{"compound": "potassium magnesium arsenide (KMgAs)", "space_group": "No. 129", "method": "HSE06, on r²SCAN+rVV10's cells", "HSE06 Eg(ε∥ = +1%) − Eg(ε∥ = 0) [meV]": -19}
{"compound": "zinc scandium gallium sulfide (Zn₂ScGaS₅)", "space_group": "No. 160", "method": "HSE06, on optB86b-vdW's cells", "HSE06 Eg(ε∥ = +1%) − Eg(ε∥ = 0) [meV]": 37}
{"compound": "potassium manganese chromium oxide (K₃MnCrO₈)", "space_group": "No. 160", "method": "HSE06, on r²SCAN+rVV10's cells", "HSE06 Eg(ε∥ = +1%) − Eg(ε∥ = 0) [meV]": 30}
{"compound": "Zn2ScAlSeS4", "space_group": "R3m", "method": "HSE06, on optB86b-vdW's cells", "HSE06 Eg(ε∥ = +1%) − Eg(ε∥ = 0) [meV]": 383}
{"compound": "MgZnScAlS₅", "space_group": "No. 156", "method": "HSE06, on optB86b-vdW's cells", "HSE06 Eg(ε∥ = +1%) − Eg(ε∥ = 0) [meV]": 212}